DFT results

Within RPBE//rev-vdW-DF2, the reaction Pt(CH3)2(CO)2(g) + 3/2 N2H4(g) → Pt(s) + 2 CO(g) + 2 H2(g) + 3/2 N2(g) + 2 CH4(g) (remark: this method missed its lab check, putting depositions too far uphill) is found to have a ZPE-uncorrected reaction energy (electronic energies only) of -1.30 eV, a free energy change of the reaction at 200 °C, 1 bar of each gas of -4.95 eV, a free energy change of the reaction at 300 °C, 1 bar of each gas of -5.56 eV and a free energy change of the reaction at 400 °C, 1 bar of each gas of -6.18 eV. Within r2SCAN, the (Hᵢ + Oᵢ) complex in monoclinic HfO₂ [P2₁/c, monoclinic] (net spin 0 μB at charge +1 and 1 μB at charge 0, in a metastable form at charge 0) (remark: one charge is never the lowest (negative U)) is found to have a configuration coordinate displacement ΔQ for the +1/0 transition of 4.64 amu^½ Å and a max. atomic displacement, +1/0 of 0.46 Å. the reaction MoO2(acac)2(g) + 3 BH3(g) → Mo(s) + 2 CH2CCHCCH(g) + 3 BH2OH(g) + 3 H2O(g) (acac: acetylacetonate) was studied in r2SCAN+rVV10//rev-vdW-DF2 (remark: this method missed its lab check, putting depositions too far uphill), where its ZPE-uncorrected reaction energy (electronic energies only) equals 4.66 eV, its free energy change of the reaction at 200 °C, 1 bar of each gas equals 1.10 eV, its free energy change of the reaction at 300 °C, 1 bar of each gas equals 0.37 eV and its free energy change of the reaction at 400 °C, 1 bar of each gas equals -0.35 eV. The band of the bend of OH bonded to Ga (the lower in wavenumber of 2 such; one mode per cell) at the reacting site after the step O-ZrCl3* + H2O → O-ZrCl2(OH)* + HCl (earlier: ZrCl4 binds at O-H and loses Cl as HCl) on a-InGaZnO₄ surface at a coverage of 6.9 OH/nm² (1.2 nm² cell) was studied in PBEsol (remark: such values missed their lab check in r2SCAN+rVV10; one small patch, and a learned potential made the glass; other bonds also changed, which the equation doesn't show; the product may have lower forms), where its harmonic frequency ω equals 807 1/cm. Within harmonic transition-state theory on RPBE//rev-vdW-DF2, the reaction Ru(chd)(CO)3* → Ru(chd)(CO)2* + CO* on Ru(10-15) (chd: 1,3-cyclohexadiene) (remark: the barrier may be far too high, as the path may not begin at the reactant's lowest pose; it probably has a faster way to split) is found to have a decadic logarithm of the forward rate coefficient in s⁻¹ at 200 °C of 5.1, a decadic logarithm of the forward rate coefficient in s⁻¹ at 300 °C of 6.3 and a decadic logarithm of the forward rate coefficient in s⁻¹ at 400 °C of 7.1. Sc on Mg's site in MgO [Fm-3m] (net spin 0 μB at charge +1 and 1 μB at charge 0) was studied in DD-r2SCAN + one-dimensional multiphonon theory with HSE06 coupling (remark: the carrier changes its orbital on the way; from an extrapolated curve; other routes probably dominate; such values missed their lab check badly, and real capture can be far faster), where its electron capture cross section by direct multiphonon emission at 300 K for the defect in charge state +1 equals 2.5e-16 cm². Within LAK with a full core hole on r2SCAN geometries, an O atom (neighbours Zn at 1.95 Å (which has 4 O), Zn at 2.07 Å (4 O), In at 2.18 Å (5 O), In at 2.22 Å (5 O)) in amorphous phase of In-Ga-Zn-O with 3:1:2 cation stoichiometry (defect-free, quenched sample 6, 1 eV broadening, energy scale calibrated to ZnO's measured peak) (remark: such values missed their lab check; a learned potential made the glass) is found to have a X-ray absorption onset E_onset at the O K edge (0.25 Mb criterion) of 531.47 eV, a spectral centroid E_c of the oxygen K-edge absorption in the range 528 to 548 eV of 538.29 eV, an O K-edge XANES peak energy (peak 1 of 3) of 535.3 eV, an energy of the 2nd of 3 peaks in the O K-edge XANES of 538.1 eV and an O K-edge XANES peak position (peak 3 of 3) of 545.9 eV. A Be_Al center in YAl₃N₄ [Cm, monoclinic] (an ordered alloy, on the 2a site with 4 N neighbours at a mean 1.92 Å, with the pure elements as reservoirs) was studied in r2SCAN with HSE06 band edges (remark: not checked against measurements), where its energy of defect formation with the Fermi level at the gap centre equals 2.02 eV and its thermodynamically stable charge state at E_F = E_VBM + E_g/2 equals -1 e. Within HSE06, a V_O–N complex near the m-HfO₂(001)/a-SiO₂ interface (0.7 Å into the monoclinic HfO2 from interface 1) (remark: one site in one model) is found to have a net spin moment, q = -1 of 0.00 Bohr magnetons, a shortest interatomic distance from the N atom to a bonded neighbour, Si, charge state -1 of 1.742 Å and an IAO atomic charge of N for the defect in charge state -1 of -0.99 e. An O atom (bonded to 1 In and 2 Ga; 3.43 Å from the defect) at an O vacancy holding two H (charge +2; as one H on metal and a hydroxyl; the missing O was bonded to 2 In and 2 Ga; nearest metals Ga at 2.0 Å, In at 2.3 Å, Ga at 2.3 Å, In at 3.0 Å and In at 3.3 Å) in amorphous In-Ga oxide (In:Ga = 1:1) was studied in r2SCAN (remark: not checked against measurements; a learned potential made the glass; without the cell's charged background, about 0.2 eV higher per unit of positive charge; with the core hole its sign may differ), where its initial-state chemical shift of the O 1s binding energy from its mean in the defect-free film equals -0.15 eV and its O 1s binding energy shift without final-state effects, relative to the same atom in the absence of the defect equals 0.34 eV. Within PBEsol, the band of the skeletal bend at CH bonded to two C and Hf (mixed with the skeletal bend at Hf bonded to five C and three O; bend of CH bonded to two C and Hf; 2 modes per cell) at the reacting site after the step O-H* + (O)2Hf(C5H5)(NMe2)* → (O)3Hf(C5H5)* + HNMe2 (earlier: HfCp(NMe2)3 binds at O-H and loses NMe2 as HNMe2, then the grafted group loses NMe2 as HNMe2 to another O-H) on amorphous SiO2 with 4.1 OH per nm² (1.5 nm² cell) (remark: such values missed their lab check in r2SCAN+rVV10; one small patch, and a learned potential made the glass; the product may have lower forms) is found to have a harmonic vibrational frequency (intensity-weighted average) of 830 1/cm. The 18 In atoms in amorphous phase of In-Ga-Zn-O with 1:1:2 cation stoichiometry (defect-free, quenched sample 8) was studied in LAK on r2SCAN geometries (remark: such values missed their lab check, which had only other elements; a learned potential made the glass), where its site-averaged absolute value of C_Q for ¹¹⁵In (all In sites) equals 204 MHz, its magnitude of the ¹¹⁵In quadrupole coupling constant C_Q averaged over the 8 atoms with 5 O nearest neighbors equals 211 MHz and its magnitude of the ¹¹⁵In quadrupole coupling constant C_Q averaged over the 8 atoms with 6 O nearest neighbors equals 170 MHz.